Computed values

compound & space group & functional & high-frequency dielectric constant & index of refraction (n) & optical anisotropy Δn & below-gap reflectance & electronic polarizability α_e [Å³ per formula unit] \\
\hline
BaFeF4 & Cmc21 & HSE & 2.36 & 1.54 & 0.036 & 0.045 & 6.80 \\
Ca2ZrF8 & I-42m & HSE & 2.19 & 1.48 & 0.010 & 0.037 & 10.3 \\